formula & symmetry & system & method & remark & result \\
\hline
TiO2 anatase & - & epitaxial (112) film, +2% in-plane biaxial strain, C2/c symmetry & G0W0@PBEsol on r2SCAN+rVV10 geometries & not checked against measurements & computed Eg 3.84 eV \\
fluorinated monoclinic HfO2(-111), with 18.3 F per nm² & - & ligand transfer F* + AlCl(CH3)2 → Cl* + AlF(CH3)2, which hands Cl to a top Hf atom (originally bonded to 5 F and 3 O), 1.31 nm² cell & RPBE//r2SCAN+rVV10 & r2SCAN+rVV10 missed its lab check on barriers; a lower path may exist; the ligand ends on another atom; the starting site has a lower form; the surface is metastable, as it has a lower form & overall activation barrier including product desorption (maximum energy increase from any state to a subsequent one) 0.93 eV \\
Na-Sc co-doped wurtzite ZnO with 4.17% Na and 4.17% Sc on the cation sites & - & fully relaxed Zn44Na2Sc2O48 supercell, one special quasi-random structure & r2SCAN+rVV10 & not checked against measurements & c-axis longitudinal acoustic velocity with piezoelectric stiffening 6.29 km/s \\
an O vacancy with added N near the interface of amorphous Al2O3 on amorphous InGaZnO4 & - & 2.4 Å into the amorphous InGaZnO4 from interface 1 & r2SCAN meta-GGA & one site in one model; not checked against measurements & binding energy of N relative to a free N atom (positive if bound), charge state 0 before and after binding 4.29 eV \\
Si(111), each top Si atom capped by one Cl, after adsorption of 10.4 Cl nm⁻² & - & reaction Cl(g) → Cl(surface), A = 1.15 nm² per surface cell & HSE06//r2SCAN+rVV10 & r2SCAN+rVV10 missed its lab check on metals; a rebuilt layer, which a real surface needn't reach & average reaction energy from zero to this coverage -2.65 eV \\
a-InGaZnO4 & - & Ga atom (neighbours O at 1.83, 1.84 and 1.92 Å; H at 1.62 Å; nearest metal In at 3.08 Å; 1.62 Å from the defect) at an O vacancy holding two H (charge +2; as one H on metal and a hydroxyl; the missing O was bonded to 2 In and 1 Ga; nearest metals Ga at 1.8 Å, In at 2.1 Å, In at 3.0 Å, Ga at 3.7 Å and Ga at 3.7 Å) & LAK ΔSCF on r2SCAN geometries & not checked against measurements; a learned potential made the glass; without the cell's charged background, about 0.2 eV higher per unit of positive charge & Ga 2p core-level binding energy shift relative to the Ga average in the defect-free film 0.35 eV \\
methylated a-SiO2 slab modeling SiOCH, bearing 2.8 Si-CH3 groups and 1.4 OH groups per nm² & - & reaction O-H* + Ru(acac)3 → O-Ru(acac)2* + Hacac (Ru(acac)3 = tris(acetylacetonato)ruthenium) at a full inhibitor layer of (dimethylamino)trimethylsilane (bound by SiMe3(NMe2) + H* → SiC3H9* + C2H7N; 0.7 per nm²), slab cell with a surface area of 1.45 nm² & HSE06-D3(BJ)//r2SCAN+rVV10 & not checked against measurements; an unconfirmed saddle; crowded by its periodic images; one patch of a glass that a learned potential made; the slab may have a lower form & activation barrier relative to the adsorbed state 1.86 eV \\
reaction AlH(CH3)2Cl* + NiCl* → AlH(CH3)Cl* + Ni(CH3)Cl* on the Al/Ni-terminated NiAl(110) surface & - & - & RPBE//rev-vdW-DF2 & the path may rise further; only an estimate, as no saddle converged & reaction barrier referenced to the separately adsorbed reactants 0.56 eV \\
BaZn2Sn2 & P4/nmm, tetragonal & geometry optimized at the r²SCAN level & r2SCAN meta-GGA & - & Sharvin conductance per unit area through the (001) plane 0.114 ×10¹⁵ S/m²; Sharvin conductance per unit area through the (100) plane 0.400 ×10¹⁵ S/m²; Sharvin conductance per unit area through the (110) plane 0.360 ×10¹⁵ S/m²; Sharvin conductance per unit area through the (101) plane 0.377 ×10¹⁵ S/m²; Sharvin conductance per unit area through the (111) plane 0.349 ×10¹⁵ S/m² \\
Ag6/Ir(111) & - & unreacted with the surface & DFT (PBEsol) & the same calculation in r2SCAN+rVV10 missed its lab check & energy of the heaped or upright form less the flat-lying form 0.56 eV \\
isolated slab with 2 metal-atom layers built from bulk P21/c ZrO2 in the (111) orientation & - & H2O coverage of 4 per 49 Å² on each side & r2SCAN+rVV10 & not checked against measurements & E − E_ref (ref.: bulk monoclinic P21/c with isolated H2O at 0 K) -134.6 meV per cation \\
the reaction Al(C2H5)* → Al* + C2H5* on Al/Sc-terminated Al3Sc(111) & - & - & RPBE//rev-vdW-DF2 & - & reaction barrier measured from the adsorbed reactant 1.38 eV \\